With r2SCAN meta-GGA, we obtain for TaMoInC (#164) a computed band gap of 0.0 eV. Calculations on ordered Sn0.5Ge0.5 (#187) (+0.75% uniaxial strain along [0001]) with HISS yield a computed band gap of 0.0 eV. Calculations on Al2NP (P3m1) (-0.5% biaxial strain in the (0001) plane) with HSE06 hybrid DFT yield a computed band gap of 0.6 eV. With HSE06 hybrid DFT, we obtain for Na3Ag2AuF6 (#12) a computed band gap of 3.4 eV. With optB86b-vdW, we obtain for ordered HgS0.5Se0.5 (#25) a computed band gap of 0.0 eV. With PBE0, we obtain for Ga8PAs7 (R3m) (on the lattice of In8PAs7) a computed band gap of 0.4 eV. With DFT (PBEsol), we obtain for ordered In0.5Ga0.5P0.25Sb0.25As0.5 (#6) a computed band gap of 0.0 eV. With rSCAN, we obtain for Sn3Si6C (#44) a computed band gap of 0.0 eV. Calculations on Pb4SnTe5 (#139) with BLYP yield a computed band gap of 0.8 eV. Measurements on Pb0.8Sn0.2Te (alloy, Fm-3m) find a band gap of 0.21 eV (300 K, p-type, near-surface region, from extrapolation of capacitance curve, electrolyte capacitance-voltage). Calculations on LiAg (#166) with HISS yield a computed band gap of 0.0 eV. With DD-RSH-CAM, we obtain for SrMg2SbBi (#156) a computed band gap of 1.4 eV. With PBEsol+SOC, we obtain for TiIr3 (#221) (on the lattice of TiNi3) a computed band gap of 0.0 eV.